{"formula": "clean C54-TiSi2(001)", "case": "surface Ti atom (bonded to 7 Si, and to O and C of the adsorbate; 0.1 Å above the adsorbate-free surface's top heavy atom) beside intact adsorbed CoCp(CO)2, surface coverage 0.64 nm⁻²", "xc": "PBEsol ΔSCF on r2SCAN+rVV10 geometries", "remark": "its lab check passed, but had no case like this; the thin slab distorts; the surface is metastable, as it has a lower form; at best metastable, as a reacted form is lower; a bond of the surface opens", "Ti 2p3/2 binding energy shift relative to the substrate peak [eV]": 0.63}
{"formula": "bare (100) face of TiN", "case": "surface Ti atom (bonded to 5 N, and to O of the adsorbate; 0.1 Å above the adsorbate-free surface's top heavy atom; one of 2 alike) beside intact adsorbed O2, surface coverage 0.86 nm⁻²", "xc": "r2SCAN ΔSCF on r2SCAN+rVV10 geometries", "remark": "its lab check passed, but had no case like this", "Ti 2p3/2 binding energy shift relative to the substrate peak [eV]": 0.58, "Ti 2p3/2 initial-state shift vs. the substrate line [eV]": 0.52, "relaxation contribution to the Ti 2p3/2 chemical shift with respect to the substrate peak [eV]": 0.06}